Computed values

crystal & symmetry & case & functional & CO adsorption energy (HSE06) [eV] \\
\hline
PbMgF6 & No. 148 & (01-15) facet & the study of adsorption in HSE06 (starting from r2SCAN's structures) & -0.47 \\
NbSBr & No. 119 & (001) facet & the study of adsorption in HSE06 (starting from r2SCAN's structures) & -0.83 \\
AgAl5S8 & No. 216 & (110) facet & the study of adsorption in HSE06 (starting from r2SCAN+rVV10's structures) & -0.70 \\